Calculated properties

When a 2D sheet of SnS2 (two layers, parallel, S over a deeper S) is calculated with PBE+D3(BJ), the electron affinity (EA) is 5.20 eV.
We ran HSE06 on a 2D sheet of MoSeTe (two layers, turned 180°, Te over Mo) (remark: doubtful) and found that its electron affinity (EA) is 4.72 eV.